Simulation summary

When the reaction Ru(CO)3(dmbd·H)* + H2 → Ru(CO)2(dmbd·H)(H2)* + CO on TiN(111), with a full layer of O in the places of the next N, and H on one O in three, carrying the product of O-H* + Ru(dmbd)(CO)3 → O-Ru(CO)3(dmbd·H)* (0.93 nm² periodic slab, gas held at 10 Pa) is calculated with transition-state theory on rev-vdW-DF2//r2SCAN+rVV10 (remark: not checked against measurements; a structure isn't fully relaxed; includes a rearrangement of the surface), the log10 of the site-normalized net reaction rate in s⁻¹ at 150 °C, with competing channels neglected is -3.2, the log10 of the site-normalized net reaction rate in s⁻¹ at 250 °C, with competing channels neglected is -1.9, the log10 of the site-normalized net reaction rate in s⁻¹ at 350 °C, with competing channels neglected is -1.0 and the log10 of the site-normalized net reaction rate in s⁻¹ at 450 °C, with competing channels neglected is -0.4.
When the reaction Mo(PhEt)(PhEt·H)* + H2 → MoH(PhEt)* + PhEt·H2 on amorphous TiO₂ with 4.1 OH per nm² after the reaction O-H* + Mo(PhEt)2 → O-Mo(PhEt)(PhEt·H)* (1.46 nm² periodic slab, gas held at 10 Pa) is calculated with transition-state theory on optB88-vdW//r2SCAN+rVV10 (remark: not checked against measurements; a lower path may exist; one patch of a glass that a learned potential made; other bonds change too; the precursor's own reaction is doubtful), the log10 of the site-normalized net reaction rate in s⁻¹ at 150 °C, with competing channels neglected is -9.4, the log10 of the site-normalized net reaction rate in s⁻¹ at 250 °C, with competing channels neglected is -6.0, the log10 of the site-normalized net reaction rate in s⁻¹ at 350 °C, with competing channels neglected is -3.9 and the log10 of the site-normalized net reaction rate in s⁻¹ at 450 °C, with competing channels neglected is -2.6.
When the reaction O-H* + HfCl4 → O-HfCl3* + HCl at a full inhibitor layer of butanoic acid (bound by nPrCOOH + OH* → C4H7O2* + H2O; 5.0 per nm²) on amorphous HfO₂ with 6.7 OH/nm² (1.19 nm² periodic slab, gas held at 10 Pa) is calculated with transition-state theory on r2SCAN+rVV10 (remark: not checked against measurements; a lower path may exist; from a constrained structure, not a true saddle; one patch of a glass that a learned potential made; the final products' energy is unknown; with estimated vibrations), the log10 of the site-normalized net reaction rate in s⁻¹ at 150 °C, with competing channels neglected is -31.5, the log10 of the site-normalized net reaction rate in s⁻¹ at 250 °C, with competing channels neglected is -25.7 and the log10 of the site-normalized net reaction rate in s⁻¹ at 350 °C, with competing channels neglected is -21.8.
When the reaction RuCpEt(CO)2 → Ru(C5H5)(CO)2* + Et* (RuCpEt(CO)2 = dicarbonyl(cyclopentadienyl)(ethyl)ruthenium) on clean Cu(111) surface (0.88 nm² periodic slab, gas held at 10 Pa) is calculated with transition-state theory on rev-vdW-DF2//r2SCAN+rVV10 (remark: this method missed its lab check on sticking probabilities; a lower path may exist; the product can fall back, so it assumes a further step that takes 1 s; the saddle may be that of another motion), the log10 of the site-normalized net reaction rate in s⁻¹ at 150 °C, with competing channels neglected is -4.6, the log10 of the site-normalized net reaction rate in s⁻¹ at 250 °C, with competing channels neglected is -3.8, the log10 of the site-normalized net reaction rate in s⁻¹ at 350 °C, with competing channels neglected is -4.5 and the log10 of the site-normalized net reaction rate in s⁻¹ at 450 °C, with competing channels neglected is -5.6.
When the reaction Ru(C5H5)* + H2 → RuH* + CpH on AlN(0001), with NH2 on three in four of the top Al atoms and NH3 on the rest, carrying the product of N-H* + RuCp2 → N-Ru(C5H5)* + CpH (1.00 nm² cell, gas at 10 Pa) is calculated with transition-state theory on rev-vdW-DF2//r2SCAN+rVV10 (remark: not checked against measurements; a structure isn't fully relaxed; an approximate top, which may be no true saddle; the polar slab has an unscreened field; the product can fall back, so it assumes a further step that takes 1 s; the reference surface relaxed to a lower form; the saddle covers only part of the step), the log10 of the site-normalized net reaction rate in s⁻¹ at 150 °C, with competing channels neglected is -24.6, the log10 of the site-normalized net reaction rate in s⁻¹ at 250 °C, with competing channels neglected is -22.0, the log10 of the site-normalized net reaction rate in s⁻¹ at 350 °C, with competing channels neglected is -19.7 and the log10 of the site-normalized net reaction rate in s⁻¹ at 450 °C, with competing channels neglected is -16.2.
We ran transition-state theory on rev-vdW-DF2//r2SCAN+rVV10 on the reaction Mo(C6H6)* + H2 → MoH(C6H6)* + H* (with that H on an atom that held the fragment) on amorphous WO3 with 4.1 OH per nm² (a model of tungsten's native oxide), carrying the product of Mo(C6H6)2 → Mo(C6H6)* + C6H6 (1.46 nm² periodic slab, gas held at 10 Pa) (remark: not checked against measurements; a higher saddle may lie on the way; a lower path may exist; a spin crossing wasn't calculated; its electronic state is in doubt; one patch of a glass that a learned potential made; the precursor's own reaction is doubtful; the product can fall back, so it assumes a further step that takes 1 s; with estimated vibrations) and found that its log10 of the site-normalized net reaction rate in s⁻¹ at 150 °C, with competing channels neglected is -12.3, its log10 of the site-normalized net reaction rate in s⁻¹ at 250 °C, with competing channels neglected is -11.7, its log10 of the site-normalized net reaction rate in s⁻¹ at 350 °C, with competing channels neglected is -11.3 and its log10 of the site-normalized net reaction rate in s⁻¹ at 450 °C, with competing channels neglected is -11.0.
We ran transition-state theory on r2SCAN+rVV10 on the reaction Ru(acac)2(CO)2 → Ru(acac)2(CO)* + CO* (Ru(acac)2(CO)2 = bis(acetylacetonato)dicarbonylruthenium) at a full inhibitor layer of acetylacetone (enol) (bound by Hacac → C5H7O2* + ½ H2; 2.5 per nm²), less one molecule per cell, on bare Ru(0001) (1.57 nm² cell, gas at 10 Pa) (remark: not checked against measurements; the product can fall back, so it assumes a further step that takes 1 s; with estimated vibrations) and found that its log10 of the site-normalized net reaction rate in s⁻¹ at 150 °C, with competing channels neglected is -3.1, its log10 of the site-normalized net reaction rate in s⁻¹ at 250 °C, with competing channels neglected is -2.4 and its log10 of the site-normalized net reaction rate in s⁻¹ at 350 °C, with competing channels neglected is -2.0.
When the reaction Si-H* + HfCp(NMe2)3 → Si-Hf(C5H5)(NMe2)2* + HNMe2 (HfCp(NMe2)3 = (cyclopentadienyl)tris(dimethylamido)hafnium) on β-Si₃N₄(0001) with Si-H and NH surface densities of 6.0 and 6.0 nm⁻² (1.50 nm² periodic slab, gas held at 10 Pa) is calculated with transition-state theory on HSE06-D3(BJ)//r2SCAN+rVV10 (remark: r2SCAN+rVV10 missed its lab check on sticking probabilities; a lower path may exist; with estimated vibrations), the log10 of the site-normalized net reaction rate in s⁻¹ at 150 °C, with competing channels neglected is -19.7, the log10 of the site-normalized net reaction rate in s⁻¹ at 250 °C, with competing channels neglected is -17.0, the log10 of the site-normalized net reaction rate in s⁻¹ at 350 °C, with competing channels neglected is -15.1 and the log10 of the site-normalized net reaction rate in s⁻¹ at 450 °C, with competing channels neglected is -13.8.
When the reaction SiH2(NEt2)2 → SiH2(NEt2)* + NEt2* (SiH2(NEt2)2 = bis(diethylamino)silane) at a full inhibitor layer of butanethiol (bound by BuSH → C4H9S* + ½ H2; 6.1 per nm²) on clean W(110) surface (1.48 nm² periodic slab, gas held at 10 Pa) is calculated with transition-state theory on optB88-vdW//r2SCAN+rVV10 (remark: not checked against measurements; from a constrained structure, not a true saddle; the final products' energy is unknown; the inhibitors move aside, over an unknown barrier; with estimated vibrations), the log10 of the site-normalized net reaction rate in s⁻¹ at 150 °C, with competing channels neglected is -107.9, the log10 of the site-normalized net reaction rate in s⁻¹ at 250 °C, with competing channels neglected is -87.8 and the log10 of the site-normalized net reaction rate in s⁻¹ at 350 °C, with competing channels neglected is -74.1.
We ran transition-state theory on r2SCAN+rVV10 on the reaction [C6H5N]H* + Hf(NMe2)4 → [C6H5N]Hf(NMe2)3* + HNMe2 (Hf(NMe2)4 = tetrakis(dimethylamido)hafnium) at a full inhibitor layer of aniline (bound by aniline → C6H6N* + ½ H2; 3.4 per nm²) on bare WC(0001), W-terminated (0.88 nm² periodic slab, gas held at 10 Pa) (remark: not checked against measurements; crowded by its periodic images; the layer has a lower form; with estimated vibrations) and found that its log10 of the site-normalized net reaction rate in s⁻¹ at 150 °C, with competing channels neglected is 0.5, its log10 of the site-normalized net reaction rate in s⁻¹ at 250 °C, with competing channels neglected is -0.9 and its log10 of the site-normalized net reaction rate in s⁻¹ at 350 °C, with competing channels neglected is -1.9.
When the reaction MoCl5 → MoCl4* + Cl* on uncovered cubic TaN(100) in a distorted form (1.54 nm² periodic slab, gas held at 10 Pa) is calculated with transition-state theory on r2SCAN+rVV10 (remark: this method missed its lab check on sticking probabilities; a structure isn't fully relaxed; from a constrained structure, not a true saddle; includes a rearrangement of the surface; its electronic state is in doubt; the ideal slab's distortion is peculiar to this cell; the product can fall back, so it assumes a further step that takes 1 s; with estimated vibrations), the log10 of the site-normalized net reaction rate in s⁻¹ at 150 °C, with competing channels neglected is 1.7, the log10 of the site-normalized net reaction rate in s⁻¹ at 250 °C, with competing channels neglected is 2.1, the log10 of the site-normalized net reaction rate in s⁻¹ at 350 °C, with competing channels neglected is 1.7 and the log10 of the site-normalized net reaction rate in s⁻¹ at 450 °C, with competing channels neglected is 1.4.
When the reaction MoCl5 → MoCl4* + Cl* at a full inhibitor layer of acetylacetone (enol) (bound by Hacac + OH* → C5H7O2* + H2O; 2.5 per nm²) on disordered RuO₂ layer on Ru(0001), with 3.8 OH per nm² (a model of ruthenium's native oxide) (1.57 nm² periodic slab, gas held at 10 Pa) is calculated with transition-state theory on optB88-vdW//r2SCAN+rVV10 (remark: not checked against measurements; its electronic state is in doubt; one patch of a glass that a learned potential made; the product can fall back, so it assumes a further step that takes 1 s; with estimated vibrations), the log10 of the site-normalized net reaction rate in s⁻¹ at 250 °C, with competing channels neglected is 3.7, the log10 of the site-normalized net reaction rate in s⁻¹ at 400 °C, with competing channels neglected is 1.6 and the log10 of the site-normalized net reaction rate in s⁻¹ at 550 °C, with competing channels neglected is -1.3.
We ran transition-state theory on optB88-vdW//r2SCAN+rVV10 on the reaction [C4H12NSi]* + Ru(cymene)(chd) → [C4H12NSi]Ru(cymene)* + chd (Ru(cymene)(chd) = (1,3-cyclohexadiene)(p-cymene)ruthenium) at a full inhibitor layer of bis(dimethylamino)dimethylsilane (bound by SiMe2(NMe2)2 + H* → SiC4H12N* + C2H7N; 2.1 per nm²) on amorphous SiO₂ with 4.1 OH/nm² (1.45 nm² periodic slab, gas held at 10 Pa) (remark: not checked against measurements; a spectator ligand has slipped on or left its metal; no saddle was found; one patch of a glass that a learned potential made; the products lie above the transition state; the slab has a lower form; with estimated vibrations) and found that its log10 of the site-normalized net reaction rate in s⁻¹ at 150 °C, with competing channels neglected is -26.3, its log10 of the site-normalized net reaction rate in s⁻¹ at 250 °C, with competing channels neglected is -21.0 and its log10 of the site-normalized net reaction rate in s⁻¹ at 350 °C, with competing channels neglected is -17.3.
When the reaction MoO2Cl2 → MoOCl2* + O* at a full inhibitor layer of octylphosphonic acid (bound by OctPO3H2 → PC8H18O3* + ½ H2; 5.9 per nm²) on clean Mo(110) surface (1.54 nm² periodic slab, gas held at 10 Pa) is calculated with transition-state theory on rev-vdW-DF2//r2SCAN+rVV10 (remark: not checked against measurements; a structure isn't fully relaxed; from a constrained structure, not a true saddle; the final products' energy is unknown; the inhibitors move aside, over an unknown barrier; with estimated vibrations), the log10 of the site-normalized net reaction rate in s⁻¹ at 250 °C, with competing channels neglected is -38.7, the log10 of the site-normalized net reaction rate in s⁻¹ at 400 °C, with competing channels neglected is -30.4 and the log10 of the site-normalized net reaction rate in s⁻¹ at 550 °C, with competing channels neglected is -25.0.
We ran transition-state theory on HSE06-D3(BJ)//r2SCAN+rVV10 on the reaction [C2H5O]* + Ru(tmm)(CO)3 → [C2H5O]Ru(tmm)(CO)2* + CO (Ru(tmm)(CO)3 = tricarbonyl(trimethylenemethane)ruthenium) at a full inhibitor layer of ethanol (bound by EtOH + OH* → C2H5O* + H2O; 3.4 per nm²) on amorphous MoO₃ with 4.1 OH/nm² (model of the native oxide on Mo) (1.46 nm² periodic slab, gas held at 10 Pa) (remark: not checked against measurements; a higher saddle may lie on the way; a structure isn't fully relaxed; no saddle was found; one patch of a glass that a learned potential made; the products lie above the transition state; with estimated vibrations) and found that its log10 of the site-normalized net reaction rate in s⁻¹ at 150 °C, with competing channels neglected is -13.7, its log10 of the site-normalized net reaction rate in s⁻¹ at 250 °C, with competing channels neglected is -10.8 and its log10 of the site-normalized net reaction rate in s⁻¹ at 350 °C, with competing channels neglected is -8.7.
We ran transition-state theory on r2SCAN+rVV10 on the reaction Hf(NMe2)4 → C8H23HfN4* + H* (by C-H scission; Hf(NMe2)4 = tetrakis(dimethylamido)hafnium) at a full inhibitor layer of acetic acid (bound by AcOH → C2H3O2* + ½ H2; 7.2 per nm²), less one molecule per cell, on bare Pt(111) (1.67 nm² cell, gas at 10 Pa) (remark: not checked against measurements; a product has no bond to the surface, and might desorb; assumes that the H is carried off; from a constrained structure, not a true saddle; with estimated vibrations) and found that its log10 of the site-normalized net reaction rate in s⁻¹ at 150 °C, with competing channels neglected is -7.6, its log10 of the site-normalized net reaction rate in s⁻¹ at 250 °C, with competing channels neglected is -7.3 and its log10 of the site-normalized net reaction rate in s⁻¹ at 350 °C, with competing channels neglected is -7.1.
When the reaction O-H* + WOCl4 → O-WOCl3* + HCl at a full inhibitor layer of (dimethylamino)trimethylsilane (bound by SiMe3(NMe2) + H* → SiC3H9* + C2H7N; 2.7 per nm²) on amorphous Al₂O₃ with 7.2 OH/nm² (1.11 nm² periodic slab, gas held at 10 Pa) is calculated with transition-state theory on optB88-vdW//r2SCAN+rVV10 (remark: not checked against measurements; one patch of a glass that a learned potential made; the slab has a lower form; with estimated vibrations), the log10 of the site-normalized net reaction rate in s⁻¹ at 250 °C, with competing channels neglected is -4.8, the log10 of the site-normalized net reaction rate in s⁻¹ at 400 °C, with competing channels neglected is -3.9 and the log10 of the site-normalized net reaction rate in s⁻¹ at 550 °C, with competing channels neglected is -3.4.
We ran transition-state theory on rev-vdW-DF2//r2SCAN+rVV10 on the reaction [C4H9S]* + HfCl4 → Cl* + [C4H9S]HfCl3 at a full inhibitor layer of butanethiol (bound by BuSH + OH* → C4H9S* + H2O; 5.8 per nm²) on hydroxylated (0001) face of hexagonal La₂O₃ at an areal OH density of 10.0 nm⁻² (1.20 nm² periodic slab, gas held at 10 Pa) (remark: not checked against measurements; a higher saddle may lie on the way; from a constrained structure, not a true saddle; other bonds change too; the slab has a lower form; the surface has many forms, and lower ones may exist; with estimated vibrations) and found that its log10 of the site-normalized net reaction rate in s⁻¹ at 150 °C, with competing channels neglected is -29.2, its log10 of the site-normalized net reaction rate in s⁻¹ at 250 °C, with competing channels neglected is -24.1 and its log10 of the site-normalized net reaction rate in s⁻¹ at 350 °C, with competing channels neglected is -20.6.
When the reaction [C2H5O]* + Ru(tmm)(CO)3 → [C2H5O]Ru(tmm)(CO)2* + CO (Ru(tmm)(CO)3 = tricarbonyl(trimethylenemethane)ruthenium) at a full inhibitor layer of ethanol (bound by EtOH + OH* → C2H5O* + H2O; 5.7 per nm²) on wurtzite-type CoO(0001) surface with a bridging OH coverage of 5.7 nm⁻² (model of the native oxide of Co) (1.40 nm² periodic slab, gas held at 10 Pa) is calculated with transition-state theory on r2SCAN+rVV10 (remark: not checked against measurements; from a constrained structure, not a true saddle; the final products' energy is unknown; with estimated vibrations), the log10 of the site-normalized net reaction rate in s⁻¹ at 150 °C, with competing channels neglected is -48.7, the log10 of the site-normalized net reaction rate in s⁻¹ at 250 °C, with competing channels neglected is -39.6 and the log10 of the site-normalized net reaction rate in s⁻¹ at 350 °C, with competing channels neglected is -33.3.